With r²SCAN with a full core hole, we obtain for an O atom (neighbours Ga at 1.80 Å (which has 4 O), Ga at 1.88 Å (5 O), In at 2.05 Å (6 O)) in amorphous InGaZnO4 (cooled at 270 K/ps) (defect-free, quenched sample 4, 1 eV broadening, energy scale calibrated to ZnO's measured peak) (remark: not checked against measurements; a learned potential made the glass) a X-ray absorption cross-section σ at O K-edge peak 1 of 3 of 1.14 Mb, an O K-edge absorption cross section at the 2nd of 3 peaks of 0.71 Mb and a σ$_{peak}$ (O K-edge XAS, peak 3 of 3) of 0.42 Mb.

With r²SCAN+rVV10, we obtain for the reaction O-H* + RuCpEt(CO)2 → O-Ru(C5H5)(CO)2* + C2H6 (RuCpEt(CO)2 = dicarbonyl(cyclopentadienyl)(ethyl)ruthenium) at a full inhibitor layer of bis(dimethylamino)dimethylsilane (bound by SiMe2(NMe2)2 + H* → SiC4H12N* + C2H7N; 0.7 per nm²) on methylated a-SiO$_{2}$ slab modeling SiOCH, bearing 2.8 Si-CH$_{3}$ groups and 1.4 OH groups per nm² (A = 1.45 nm² per cell) (remark: not checked against measurements; an unconfirmed saddle; one patch of a glass that a learned potential made; the slab may have a lower form) a transition-state energy referenced to the reactants at infinite separation of 1.65 eV, an E$_{a}$ from the adsorbed state of 2.30 eV and an inhibitor-induced shift in transition-state energy (inhibited minus uninhibited surface, each at its best site) of 0.81 eV.